amorphous InGaZnO4 of low density (4.75 g/cm³), Ga atom (bonded to 4 O at 1.78 to 1.89 Å), defect-free, quenched sample 6 / LAK on r2SCAN geometries (remark: such values missed their lab check; a learned potential made the glass) / ⁷¹Ga quadrupolar coupling constant C_Q -18.6 MHz